N_Si–H complex near the SiO$_{2}$/Si(001) interface (model 2), distance from interface 1 into the Si: 3.1 Å by DFT-r2SCAN (remark: one site in one model; not checked against measurements) -> binding energy referenced to interstitial hydrogen 7.0 Å inside the silicon (positive when bound, Fermi level at the silicon valence band edge) 1.84 eV, binding energy E$_{b}$ vs. H_i located 7.0 Å into the Si (E$_{F}$ at mid-gap of Si, positive = bound) 2.22 eV, H binding energy referenced to an interstitial site 7.0 Å inside the Si (Fermi energy at the CBM of Si, positive if favorable) 2.07 eV